the (11-20) wurtzite MgSe surface [#186] (d_slab = 8.4 Å) was studied in PW91 (remark: doubtful: it includes the strain energy of another functional's geometry), where its surface energy equals 0.47 J/m². the (11-20) ZnGePAs surface [#160] (d_slab = 6.0 Å) was studied in GGA-PBE, where its surface energy equals 0.51 J/m². Within GGA-PBEsol, the (110) TiZrN₂ surface [#123] (d_slab = 4.4 Å) is found to have a surface energy of 1.52 J/m². Within LDA, the (001) Ni₃In₂Bi₂ surface [#12] (d_slab = 15.4 Å) (remark: doubtful: it includes the strain energy of another functional's geometry) is found to have a surface energy of 0.80 J/m². Within GGA-PBEsol, the (001) scheelite HfGeO₄ surface (d_slab = 7.9 Å) is found to have a surface energy of 1.18 J/m². Within PET-OMat-S (machine-learned potential), the (010) TiVCo₂Si₂ surface [#11] (d_slab = 5.5 Å) is found to have a surface energy of 2.61 J/m². Within LDA, the (11-20) surface of CaAlAs [P3m1] (4.0 Å film) (remark: doubtful: it includes the strain energy of another functional's geometry) is found to have a surface energy of 0.88 J/m². the (11-20) NiCoSi₄ surface [#166] (d_slab = 7.6 Å) was studied in GGA-PBE, where its surface energy equals 1.48 J/m². Within GGA-PBEsol, the (11-20) L11 CoPt surface (d_slab = 8.0 Å) is found to have a surface energy of 2.40 J/m². Within GGA-PBE, the (010) CrB-type ZrSi surface (d_slab = 9.9 Å) (remark: doubtful: it includes the strain energy of another functional's geometry) is found to have a surface energy of 2.06 J/m². the (11-20) CuPt-type Ga₂AsSb surface (d_slab = 4.2 Å) was studied in GGA-PBE (remark: doubtful: it includes the strain energy of another functional's geometry), where its surface energy equals 0.38 J/m². the (110) B2 PdIn surface (d_slab = 9.2 Å) was studied in SevenNet-l3i5 (machine-learned potential), where its surface energy equals 0.52 J/m². Within GGA-PBE, the (110) tetragonal WSi₂ surface [#139] (d_slab = 9.1 Å) is found to have a surface energy of 2.25 J/m². Within revPBE+D3(BJ), the (11-20) surface of Li2SnN2 [P-3m1] (8.1 Å film) (remark: doubtful: it includes the strain energy of another functional's geometry) is found to have a surface energy of 2.24 J/m². Within optB88-vdW, the (100) surface of HfNF [Pmn21] (8.3 Å film) is found to have a surface energy of 2.22 J/m². the (010) ZrTiSi₂ surface [#31] (d_slab = 20.1 Å) was studied in GGA-PBE (remark: doubtful: it includes the strain energy of another functional's geometry), where its surface energy equals 2.47 J/m².